Relaxed structures from a DFT study of acetic acid adsorbed on TiN(111), with a full layer of F in the places of the next N

They can include metastable forms and reference structures, such as a clean host or a free molecule. Learned potentials proposed many of the starting structures, and made any amorphous part.

A slab (C2F12H4N36O14Ti48), relaxed in r2SCAN+rVV10 with the first 48 atoms held:
116
Lattice="10.3475 0 0 -5.1737 8.9612 0 0 0 30" pbc="T T F"
O 1.725 0 5
O 6.898 0 5
O -0.862 1.494 5
O 4.311 1.494 5
O 1.725 2.987 5
O 6.898 2.987 5
O -0.862 4.481 5
O 4.311 4.481 5
O -3.449 5.974 5
O 1.725 5.974 5
O -0.862 7.468 5
O 4.311 7.468 5
Ti 3.449 0 5.95
Ti 8.623 0 5.95
Ti 0.862 1.494 5.95
Ti 6.036 1.494 5.95
Ti -1.725 2.987 5.95
Ti 3.449 2.987 5.95
Ti 0.862 4.481 5.95
Ti 6.036 4.481 5.95
Ti -1.725 5.974 5.95
Ti 3.449 5.974 5.95
Ti -4.311 7.468 5.95
Ti 0.862 7.468 5.95
N 0 0 7.17
N 5.174 0 7.17
N 2.587 1.494 7.17
N 7.761 1.494 7.17
N 0 2.987 7.17
N 5.174 2.987 7.17
N -2.587 4.481 7.17
N 2.587 4.481 7.17
N 0 5.974 7.17
N 5.174 5.974 7.17
N -2.587 7.468 7.17
N 2.587 7.468 7.17
Ti 1.725 0 8.389
Ti 6.898 0 8.389
Ti -0.862 1.494 8.389
Ti 4.311 1.494 8.389
Ti 1.725 2.987 8.389
Ti 6.898 2.987 8.389
Ti -0.862 4.481 8.389
Ti 4.311 4.481 8.389
Ti -3.449 5.974 8.389
Ti 1.725 5.974 8.389
Ti -0.862 7.468 8.389
Ti 4.311 7.468 8.389
N 3.456 0.002 9.625
N 8.625 0.005 9.636
N 0.86 1.499 9.625
N 6.037 1.494 9.618
N -1.719 2.988 9.625
N 3.452 2.992 9.636
N 0.863 4.482 9.617
N 6.034 4.486 9.625
N -1.722 5.978 9.636
N 3.455 5.975 9.625
N -4.312 7.468 9.617
N 0.86 7.474 9.625
Ti 5.183 0.015 10.875
Ti 2.579 1.481 10.867
Ti 7.746 1.507 10.875
Ti 0.009 3.002 10.87
Ti 5.193 2.981 10.872
Ti 2.573 4.494 10.873
Ti 7.752 4.467 10.869
Ti 0.019 5.969 10.873
Ti 5.183 5.989 10.873
Ti -2.602 7.481 10.868
Ti 2.579 7.454 10.865
Ti -5.154 8.955 10.871
N 6.898 2.985 12.031
N 1.723 5.971 12.028
N -3.453 8.959 12.026
N 6.886 0.007 12.1
N -0.856 1.504 12.113
N 4.324 1.487 12.097
N 1.713 2.993 12.094
N -0.851 4.475 12.095
N 4.317 4.491 12.116
N 6.887 5.979 12.095
N -0.854 7.478 12.114
N 4.324 7.46 12.095
Ti 3.38 0.025 13.175
Ti 0.917 1.451 13.18
Ti 6.067 1.551 13.188
Ti 3.437 2.966 13.172
Ti 8.559 3.014 13.182
Ti 6.09 4.434 13.184
Ti 0.893 4.53 13.178
Ti -1.737 5.955 13.17
Ti 3.384 6.002 13.181
Ti 0.921 7.422 13.184
Ti -4.279 7.517 13.176
Ti 3.438 8.939 13.17
F -0.012 8.959 14.338
F 10.331 0.009 14.435
F 7.8 1.482 14.415
F 0.006 2.992 14.351
F 5.145 3.005 14.433
F 2.607 4.472 14.436
F -0.022 5.982 14.429
F 5.176 5.982 14.353
F -2.566 7.46 14.441
F 2.601 1.512 14.486
F -2.572 4.508 14.479
F 2.61 7.493 14.502
H -1.534 8.261 16.746
H 1.878 7.856 16.764
O 6.311 1.043 16.895
C 5.616 0.068 17.038
O 0.933 7.771 16.962
H 3.736 1.052 17.11
C 4.148 0.071 17.325
H -1.179 8.802 18.381

A slab (C2F12H4N36O14Ti48), relaxed in r2SCAN+rVV10 with the first 48 atoms held:
116
Lattice="10.3475 0 0 -5.1737 8.9612 0 0 0 30" pbc="T T F"
O 1.725 0 5
O 6.898 0 5
O -0.862 1.494 5
O 4.311 1.494 5
O 1.725 2.987 5
O 6.898 2.987 5
O -0.862 4.481 5
O 4.311 4.481 5
O -3.449 5.974 5
O 1.725 5.974 5
O -0.862 7.468 5
O 4.311 7.468 5
Ti 3.449 0 5.95
Ti 8.623 0 5.95
Ti 0.862 1.494 5.95
Ti 6.036 1.494 5.95
Ti -1.725 2.987 5.95
Ti 3.449 2.987 5.95
Ti 0.862 4.481 5.95
Ti 6.036 4.481 5.95
Ti -1.725 5.974 5.95
Ti 3.449 5.974 5.95
Ti -4.311 7.468 5.95
Ti 0.862 7.468 5.95
N 0 0 7.17
N 5.174 0 7.17
N 2.587 1.494 7.17
N 7.761 1.494 7.17
N 0 2.987 7.17
N 5.174 2.987 7.17
N -2.587 4.481 7.17
N 2.587 4.481 7.17
N 0 5.974 7.17
N 5.174 5.974 7.17
N -2.587 7.468 7.17
N 2.587 7.468 7.17
Ti 1.725 0 8.389
Ti 6.898 0 8.389
Ti -0.862 1.494 8.389
Ti 4.311 1.494 8.389
Ti 1.725 2.987 8.389
Ti 6.898 2.987 8.389
Ti -0.862 4.481 8.389
Ti 4.311 4.481 8.389
Ti -3.449 5.974 8.389
Ti 1.725 5.974 8.389
Ti -0.862 7.468 8.389
Ti 4.311 7.468 8.389
N 3.454 0 9.626
N 8.627 0.005 9.636
N 0.86 1.498 9.626
N 6.036 1.494 9.616
N -1.718 2.988 9.624
N 3.451 2.991 9.636
N 0.863 4.481 9.616
N 6.034 4.488 9.625
N -1.723 5.98 9.636
N 3.457 5.976 9.625
N -4.311 7.468 9.619
N 0.86 7.474 9.625
Ti 5.182 0.015 10.871
Ti 2.579 1.479 10.869
Ti 7.746 1.507 10.869
Ti 0.009 3.002 10.871
Ti 5.192 2.982 10.87
Ti 2.574 4.494 10.87
Ti 7.754 4.468 10.866
Ti 0.019 5.968 10.87
Ti 5.184 5.991 10.875
Ti -2.603 7.48 10.877
Ti 2.579 7.455 10.866
Ti -5.155 8.953 10.877
N 6.899 2.981 12.024
N 1.719 5.972 12.024
N -3.451 8.958 12.033
N 6.884 0.007 12.092
N -0.856 1.504 12.113
N 4.322 1.487 12.095
N 1.714 2.993 12.095
N -0.849 4.472 12.092
N 4.319 4.493 12.114
N 6.885 5.984 12.105
N -0.856 7.478 12.114
N 4.327 7.461 12.105
Ti 3.384 0.027 13.184
Ti 0.918 1.45 13.184
Ti 6.064 1.546 13.177
Ti 3.438 2.967 13.17
Ti 8.559 3.014 13.18
Ti 6.096 4.429 13.173
Ti 0.893 4.531 13.177
Ti -1.732 5.949 13.169
Ti 3.375 6 13.173
Ti 0.918 7.425 13.18
Ti -4.275 7.532 13.203
Ti 3.432 8.942 13.17
F 5.181 0.007 14.35
F 10.303 0.041 14.417
F 7.776 1.486 14.433
F 0.002 2.997 14.35
F 5.157 3.005 14.438
F 2.611 4.474 14.438
F 5.158 5.947 14.373
F -0.015 5.984 14.434
F -2.529 7.449 14.415
F 2.604 1.524 14.479
F -2.579 4.503 14.485
F 2.603 7.485 14.485
H 5.041 5.756 16.268
O -4.18 7.686 16.691
O 5.057 5.816 17.238
C 5.718 6.952 17.537
C 5.81 7.167 19.015
H -3.996 8.085 19.219
H 4.808 7.217 19.441
H 6.314 6.319 19.48

A slab (C2F12H4N36O14Ti48), relaxed in r2SCAN+rVV10 with the first 48 atoms held:
116
Lattice="10.3475 0 0 -5.1737 8.9612 0 0 0 30" pbc="T T F"
O 1.725 0 5
O 6.898 0 5
O -0.862 1.494 5
O 4.311 1.494 5
O 1.725 2.987 5
O 6.898 2.987 5
O -0.862 4.481 5
O 4.311 4.481 5
O -3.449 5.974 5
O 1.725 5.974 5
O -0.862 7.468 5
O 4.311 7.468 5
Ti 3.449 0 5.95
Ti 8.623 0 5.95
Ti 0.862 1.494 5.95
Ti 6.036 1.494 5.95
Ti -1.725 2.987 5.95
Ti 3.449 2.987 5.95
Ti 0.862 4.481 5.95
Ti 6.036 4.481 5.95
Ti -1.725 5.974 5.95
Ti 3.449 5.974 5.95
Ti -4.311 7.468 5.95
Ti 0.862 7.468 5.95
N 0 0 7.17
N 5.174 0 7.17
N 2.587 1.494 7.17
N 7.761 1.494 7.17
N 0 2.987 7.17
N 5.174 2.987 7.17
N -2.587 4.481 7.17
N 2.587 4.481 7.17
N 0 5.974 7.17
N 5.174 5.974 7.17
N -2.587 7.468 7.17
N 2.587 7.468 7.17
Ti 1.725 0 8.389
Ti 6.898 0 8.389
Ti -0.862 1.494 8.389
Ti 4.311 1.494 8.389
Ti 1.725 2.987 8.389
Ti 6.898 2.987 8.389
Ti -0.862 4.481 8.389
Ti 4.311 4.481 8.389
Ti -3.449 5.974 8.389
Ti 1.725 5.974 8.389
Ti -0.862 7.468 8.389
Ti 4.311 7.468 8.389
N 3.456 0.001 9.625
N 8.625 0.004 9.636
N 0.86 1.5 9.625
N 6.036 1.494 9.617
N -1.718 2.988 9.625
N 3.452 2.992 9.636
N 0.863 4.481 9.618
N 6.033 4.486 9.625
N -1.721 5.978 9.635
N 3.454 5.975 9.626
N -4.311 7.468 9.616
N 0.86 7.473 9.625
Ti 5.183 0.015 10.872
Ti 2.58 1.481 10.867
Ti 7.747 1.507 10.871
Ti 0.009 3.003 10.874
Ti 5.193 2.981 10.872
Ti 2.572 4.494 10.875
Ti 7.752 4.468 10.866
Ti 0.019 5.968 10.874
Ti 5.182 5.989 10.872
Ti -2.601 7.482 10.869
Ti 2.579 7.454 10.869
Ti -5.155 8.956 10.87
N 6.895 2.985 12.028
N 1.722 5.97 12.033
N -3.449 8.958 12.027
N 6.887 0.006 12.095
N -0.857 1.505 12.114
N 4.324 1.486 12.096
N 1.713 2.995 12.099
N -0.849 4.474 12.101
N 4.317 4.491 12.115
N 6.884 5.981 12.092
N -0.855 7.479 12.112
N 4.323 7.461 12.095
Ti 3.385 0.024 13.179
Ti 0.919 1.448 13.175
Ti 6.067 1.545 13.179
Ti 3.437 2.965 13.174
Ti 8.554 3.012 13.18
Ti 6.089 4.437 13.18
Ti 0.897 4.533 13.193
Ti -1.741 5.957 13.163
Ti 3.384 6 13.184
Ti 0.919 7.425 13.182
Ti -4.282 7.519 13.177
Ti 3.437 8.941 13.17
F -0.005 2.97 14.348
F 5.176 0.005 14.354
F 10.329 0.016 14.44
F 7.785 1.482 14.439
F 5.158 2.998 14.433
F 2.627 4.469 14.422
F -0.04 6.003 14.425
F 5.182 5.981 14.353
F -2.568 7.455 14.441
F 2.597 1.51 14.481
F -2.574 4.513 14.481
F 2.602 7.495 14.482
H -0.545 2.63 16.773
O 0.786 4.469 16.785
H -2.095 5.731 16.762
O -1.142 3.348 17.029
C -0.393 4.476 17.039
H -0.61 6.573 17.297
C -1.211 5.675 17.399
H -1.563 5.576 18.427

A slab (C2F12H4N36O14Ti48), relaxed in r2SCAN+rVV10 with the first 48 atoms held:
116
Lattice="10.3475 0 0 -5.1737 8.9612 0 0 0 30" pbc="T T F"
O 1.725 0 5
O 6.898 0 5
O -0.862 1.494 5
O 4.311 1.494 5
O 1.725 2.987 5
O 6.898 2.987 5
O -0.862 4.481 5
O 4.311 4.481 5
O -3.449 5.974 5
O 1.725 5.974 5
O -0.862 7.468 5
O 4.311 7.468 5
Ti 3.449 0 5.95
Ti 8.623 0 5.95
Ti 0.862 1.494 5.95
Ti 6.036 1.494 5.95
Ti -1.725 2.987 5.95
Ti 3.449 2.987 5.95
Ti 0.862 4.481 5.95
Ti 6.036 4.481 5.95
Ti -1.725 5.974 5.95
Ti 3.449 5.974 5.95
Ti -4.311 7.468 5.95
Ti 0.862 7.468 5.95
N 0 0 7.17
N 5.174 0 7.17
N 2.587 1.494 7.17
N 7.761 1.494 7.17
N 0 2.987 7.17
N 5.174 2.987 7.17
N -2.587 4.481 7.17
N 2.587 4.481 7.17
N 0 5.974 7.17
N 5.174 5.974 7.17
N -2.587 7.468 7.17
N 2.587 7.468 7.17
Ti 1.725 0 8.389
Ti 6.898 0 8.389
Ti -0.862 1.494 8.389
Ti 4.311 1.494 8.389
Ti 1.725 2.987 8.389
Ti 6.898 2.987 8.389
Ti -0.862 4.481 8.389
Ti 4.311 4.481 8.389
Ti -3.449 5.974 8.389
Ti 1.725 5.974 8.389
Ti -0.862 7.468 8.389
Ti 4.311 7.468 8.389
N 3.455 0.002 9.625
N 8.626 0.005 9.636
N 0.86 1.499 9.624
N 6.037 1.495 9.618
N -1.718 2.988 9.626
N 3.452 2.991 9.636
N 0.862 4.481 9.617
N 6.034 4.486 9.625
N -1.722 5.978 9.636
N 3.456 5.975 9.626
N -4.311 7.468 9.618
N 0.861 7.473 9.624
Ti 5.184 0.014 10.869
Ti 2.577 1.481 10.868
Ti 7.747 1.508 10.874
Ti 0.01 3.001 10.875
Ti 5.192 2.983 10.875
Ti 2.572 4.494 10.869
Ti 7.751 4.467 10.866
Ti 0.02 5.969 10.871
Ti 5.184 5.987 10.874
Ti -2.601 7.481 10.873
Ti 2.578 7.456 10.867
Ti -5.154 8.956 10.87
N 1.724 0 12.028
N 6.896 2.985 12.03
N 1.721 5.972 12.026
N 6.887 0.005 12.092
N -0.857 1.505 12.117
N 4.323 1.488 12.098
N 1.712 2.991 12.094
N -0.851 4.473 12.097
N 4.321 4.49 12.117
N 6.886 5.979 12.098
N -0.854 7.479 12.112
N 4.324 7.461 12.097
Ti 3.385 0.026 13.18
Ti 0.915 1.448 13.182
Ti 6.072 1.541 13.18
Ti 3.432 2.969 13.173
Ti 8.554 3.015 13.187
Ti 6.097 4.433 13.192
Ti 0.898 4.529 13.177
Ti -1.736 5.955 13.164
Ti 3.381 5.996 13.176
Ti 0.917 7.426 13.179
Ti -4.277 7.523 13.179
Ti 3.436 8.943 13.17
F 5.167 5.989 14.341
F 5.178 0.001 14.351
F 10.324 0.007 14.438
F 7.785 1.479 14.438
F 0.004 2.994 14.353
F 5.147 2.982 14.411
F 2.607 4.476 14.444
F -0.019 5.984 14.435
F -2.553 7.454 14.435
F 2.599 1.514 14.479
F -2.556 4.522 14.492
F 2.602 7.488 14.484
H -3 5.994 16.811
H 4.145 7.229 16.77
O 5.696 4.431 16.886
H 3.404 5.62 17.045
C 5.527 5.615 17.038
O 6.544 6.506 16.989
C 4.219 6.288 17.312
H 4.157 6.516 18.378

A slab (C2F12H4N36O14Ti48), relaxed in r2SCAN+rVV10 with the first 48 atoms held:
116
Lattice="10.3475 0 0 -5.1737 8.9612 0 0 0 30" pbc="T T F"
O 1.725 0 5
O 6.898 0 5
O -0.862 1.494 5
O 4.311 1.494 5
O 1.725 2.987 5
O 6.898 2.987 5
O -0.862 4.481 5
O 4.311 4.481 5
O -3.449 5.974 5
O 1.725 5.974 5
O -0.862 7.468 5
O 4.311 7.468 5
Ti 3.449 0 5.95
Ti 8.623 0 5.95
Ti 0.862 1.494 5.95
Ti 6.036 1.494 5.95
Ti -1.725 2.987 5.95
Ti 3.449 2.987 5.95
Ti 0.862 4.481 5.95
Ti 6.036 4.481 5.95
Ti -1.725 5.974 5.95
Ti 3.449 5.974 5.95
Ti -4.311 7.468 5.95
Ti 0.862 7.468 5.95
N 0 0 7.17
N 5.174 0 7.17
N 2.587 1.494 7.17
N 7.761 1.494 7.17
N 0 2.987 7.17
N 5.174 2.987 7.17
N -2.587 4.481 7.17
N 2.587 4.481 7.17
N 0 5.974 7.17
N 5.174 5.974 7.17
N -2.587 7.468 7.17
N 2.587 7.468 7.17
Ti 1.725 0 8.389
Ti 6.898 0 8.389
Ti -0.862 1.494 8.389
Ti 4.311 1.494 8.389
Ti 1.725 2.987 8.389
Ti 6.898 2.987 8.389
Ti -0.862 4.481 8.389
Ti 4.311 4.481 8.389
Ti -3.449 5.974 8.389
Ti 1.725 5.974 8.389
Ti -0.862 7.468 8.389
Ti 4.311 7.468 8.389
N 3.447 0.005 9.625
N 0.867 1.496 9.626
N 6.041 1.498 9.633
N -1.725 2.993 9.625
N 3.455 2.997 9.617
N 0.865 4.485 9.634
N 6.044 4.479 9.627
N -1.733 5.976 9.616
N 3.444 5.979 9.626
N -4.309 7.472 9.636
N 0.868 7.47 9.624
N 3.454 8.955 9.616
Ti 2.601 1.518 10.846
Ti 7.788 1.481 10.845
Ti -0.024 5.99 10.843
Ti 5.164 5.956 10.831
Ti -0.009 0.014 10.883
Ti -0.004 2.978 10.883
Ti 5.166 2.995 10.883
Ti -2.577 4.49 10.884
Ti 2.6 4.478 10.88
Ti -2.573 7.467 10.885
Ti 2.592 7.48 10.886
Ti -0.008 8.953 10.875
N 9.484 1.49 12.034
N 4.312 4.482 12.044
N -0.868 7.467 12.03
N 4.304 1.5 12.083
N 1.733 2.984 12.095
N 6.897 3.005 12.118
N -0.871 4.48 12.082
N -3.434 5.971 12.1
N 1.741 5.98 12.115
N 4.302 7.481 12.089
N -3.45 8.96 12.12
N 1.733 8.955 12.085
Ti 8.631 0.064 13.181
Ti 0.814 1.513 13.17
Ti 6.04 1.472 13.165
Ti -1.687 2.936 13.175
Ti 3.471 3.009 13.165
Ti 0.836 4.482 13.165
Ti 5.955 4.568 13.228
Ti -1.661 6.006 13.171
Ti 3.571 5.959 13.216
Ti 5.978 7.384 13.219
Ti 0.798 7.473 13.17
Ti -1.677 8.939 13.163
F 2.554 7.483 14.334
F 0.023 0.011 14.422
F 2.59 1.497 14.372
F 5.193 2.953 14.408
F -2.564 4.478 14.36
F 2.565 4.489 14.446
F -2.572 7.486 14.403
F 5.184 0.013 14.462
F 7.74 1.512 14.45
F 0.013 3.007 14.465
F 0.027 5.966 14.461
O 5.186 5.987 14.616
H 3.649 4.717 16.077
C 5.086 5.975 16.059
F 4.244 7.035 16.346
O 4.521 4.818 16.487
H 7.111 5.42 16.454
H -3.548 7.171 16.485
C 6.404 6.194 16.743
H 6.232 6.143 17.816

A slab (C2F12H4N36O14Ti48), relaxed in rev-vdW-DF2 with the first 48 atoms held:
116
Lattice="10.362 0 0 -5.181 8.9737 0 0 0 30.042" pbc="T T F"
O 1.727 0 5.007
O 6.908 0 5.007
O -0.863 1.496 5.007
O 4.317 1.496 5.007
O 1.727 2.991 5.007
O 6.908 2.991 5.007
O -0.863 4.487 5.007
O 4.317 4.487 5.007
O -3.454 5.982 5.007
O 1.727 5.982 5.007
O -0.863 7.479 5.007
O 4.317 7.479 5.007
Ti 3.454 0 5.958
Ti 8.635 0 5.958
Ti 0.863 1.496 5.958
Ti 6.045 1.496 5.958
Ti -1.727 2.991 5.958
Ti 3.454 2.991 5.958
Ti 0.863 4.487 5.958
Ti 6.045 4.487 5.958
Ti -1.727 5.982 5.958
Ti 3.454 5.982 5.958
Ti -4.317 7.479 5.958
Ti 0.863 7.479 5.958
N 0 0 7.18
N 5.181 0 7.18
N 2.591 1.496 7.18
N 7.772 1.496 7.18
N 0 2.991 7.18
N 5.181 2.991 7.18
N -2.591 4.487 7.18
N 2.591 4.487 7.18
N 0 5.982 7.18
N 5.181 5.982 7.18
N -2.591 7.479 7.18
N 2.591 7.479 7.18
Ti 1.727 0 8.401
Ti 6.908 0 8.401
Ti -0.863 1.496 8.401
Ti 4.317 1.496 8.401
Ti 1.727 2.991 8.401
Ti 6.908 2.991 8.401
Ti -0.863 4.487 8.401
Ti 4.317 4.487 8.401
Ti -3.454 5.982 8.401
Ti 1.727 5.982 8.401
Ti -0.863 7.479 8.401
Ti 4.317 7.479 8.401
N 3.46 0.001 9.639
N 8.637 0.004 9.648
N 0.861 1.501 9.639
N 6.045 1.496 9.633
N -1.722 2.993 9.639
N 3.456 2.995 9.648
N 0.864 4.488 9.633
N 6.043 4.492 9.639
N -1.725 5.986 9.648
N 3.459 5.983 9.639
N -4.318 7.478 9.632
N 0.862 7.484 9.639
Ti 5.189 0.013 10.888
Ti 2.584 1.486 10.88
Ti 7.759 1.507 10.886
Ti 0.007 3.004 10.885
Ti 5.197 2.987 10.885
Ti 2.578 4.498 10.886
Ti 7.765 4.476 10.882
Ti 0.016 5.978 10.885
Ti 5.188 5.995 10.887
Ti -2.603 7.489 10.882
Ti 2.584 7.467 10.879
Ti -5.165 8.969 10.884
N 6.898 0.006 12.112
N -0.859 1.504 12.127
N 4.327 1.491 12.111
N 1.717 2.996 12.109
N 6.908 2.99 12.058
N -0.854 4.482 12.109
N 4.322 4.496 12.128
N 1.727 5.981 12.056
N 6.899 5.987 12.11
N -0.858 7.487 12.127
N 4.327 7.472 12.109
N -3.457 8.973 12.054
Ti 3.398 0.021 13.192
Ti 0.907 1.461 13.197
Ti 6.07 1.542 13.203
Ti 3.444 2.973 13.192
Ti 8.583 3.013 13.199
Ti 0.887 4.528 13.196
Ti 6.088 4.45 13.2
Ti -1.737 5.965 13.191
Ti 3.401 6.005 13.198
Ti 0.91 7.44 13.198
Ti -4.292 7.519 13.194
Ti 3.444 8.956 13.19
F 0.005 2.995 14.397
F 5.183 5.99 14.4
F -0.009 8.972 14.385
F 10.35 0.008 14.468
F 2.6 1.508 14.508
F 7.801 1.486 14.452
F 5.16 3.007 14.461
F -2.58 4.507 14.502
F 2.606 4.482 14.468
F -0.016 5.991 14.463
F -2.574 7.474 14.472
F 2.605 7.497 14.519
H -1.575 8.209 16.897
H 1.874 7.948 16.979
O 6.22 1.109 17.052
C 5.554 0.105 17.196
H 3.624 1.016 17.185
O 0.916 7.829 17.15
C 4.075 0.056 17.454
H -1.274 8.842 18.525

A slab (C2F12H4N36O14Ti48), relaxed in vdW-DF2 with the first 48 atoms held:
116
Lattice="10.6041 0 0 -5.3021 9.1834 0 0 0 30.744" pbc="T T F"
O 1.768 0 5.124
O 7.069 0 5.124
O -0.883 1.531 5.124
O 4.418 1.531 5.124
O 1.768 3.061 5.124
O 7.069 3.061 5.124
O -0.883 4.592 5.124
O 4.418 4.592 5.124
O -3.535 6.122 5.124
O 1.768 6.122 5.124
O -0.883 7.653 5.124
O 4.418 7.653 5.124
Ti 3.534 0 6.098
Ti 8.837 0 6.098
Ti 0.883 1.531 6.098
Ti 6.186 1.531 6.098
Ti -1.768 3.061 6.098
Ti 3.534 3.061 6.098
Ti 0.883 4.592 6.098
Ti 6.186 4.592 6.098
Ti -1.768 6.122 6.098
Ti 3.534 6.122 6.098
Ti -4.418 7.653 6.098
Ti 0.883 7.653 6.098
N 0 0 7.348
N 5.302 0 7.348
N 2.651 1.531 7.348
N 7.953 1.531 7.348
N 0 3.061 7.348
N 5.302 3.061 7.348
N -2.651 4.592 7.348
N 2.651 4.592 7.348
N 0 6.122 7.348
N 5.302 6.122 7.348
N -2.651 7.653 7.348
N 2.651 7.653 7.348
Ti 1.768 0 8.597
Ti 7.069 0 8.597
Ti -0.883 1.531 8.597
Ti 4.418 1.531 8.597
Ti 1.768 3.061 8.597
Ti 7.069 3.061 8.597
Ti -0.883 4.592 8.597
Ti 4.418 4.592 8.597
Ti -3.535 6.122 8.597
Ti 1.768 6.122 8.597
Ti -0.883 7.653 8.597
Ti 4.418 7.653 8.597
N 3.54 0.002 9.861
N 8.838 0.004 9.869
N 0.882 1.535 9.861
N 6.186 1.531 9.856
N -1.763 3.063 9.862
N 3.537 3.065 9.869
N 0.884 4.593 9.855
N 6.184 4.596 9.861
N -1.765 6.125 9.869
N 3.539 6.123 9.862
N -4.419 7.653 9.855
N 0.882 7.658 9.861
Ti 5.31 0.012 11.143
Ti 2.643 1.522 11.132
Ti 7.941 1.542 11.139
Ti 0.007 3.073 11.136
Ti 5.318 3.057 11.135
Ti 2.639 4.603 11.141
Ti 7.946 4.582 11.137
Ti 0.015 6.118 11.137
Ti 5.309 6.134 11.141
Ti 2.645 7.642 11.129
Ti -2.664 7.664 11.131
Ti -5.286 9.179 11.14
N -3.539 9.182 12.348
N 7.061 0.006 12.394
N -0.879 1.537 12.408
N 4.426 1.528 12.393
N 1.76 3.066 12.391
N 7.069 3.061 12.352
N -0.876 4.589 12.393
N 4.421 4.599 12.41
N 1.767 6.12 12.35
N 7.062 6.125 12.391
N 4.427 7.649 12.393
N -0.878 7.659 12.407
Ti 3.485 0.018 13.493
Ti 0.923 1.506 13.501
Ti 6.208 1.571 13.508
Ti 3.525 3.044 13.497
Ti 8.794 3.08 13.503
Ti 0.902 4.623 13.5
Ti 6.222 4.561 13.505
Ti -1.778 6.109 13.495
Ti 3.49 6.146 13.503
Ti 0.928 7.622 13.502
Ti -4.394 7.683 13.499
Ti 3.522 9.165 13.496
F 0.005 3.064 14.718
F 5.303 6.128 14.719
F -0.013 9.181 14.698
F 10.596 0.006 14.771
F 2.661 1.539 14.815
F 7.98 1.524 14.758
F 5.283 3.074 14.771
F -2.642 4.609 14.805
F 2.664 4.589 14.774
F -0.013 6.129 14.766
F -2.635 7.652 14.783
F 2.664 7.668 14.831
H -1.562 8.417 17.206
H 1.884 8.036 17.256
O 6.415 1.039 17.355
O 0.925 7.955 17.428
C 5.717 0.054 17.49
H 3.801 1.004 17.467
C 4.226 0.043 17.75
H -1.249 9.062 18.817
